GGA-PBEsol gives a (10-10) film of GaSc2N3 (~8 Å thick ({211} of the parent cubic lattice), outermost Sc replaced by Al) a ⟨dNN⟩ of 1.960 Å, a height difference Δz between the highest and lowest atoms of 6.951 Å and a distance from a substituted site to the nearest host atom in the film of 1.826 Å.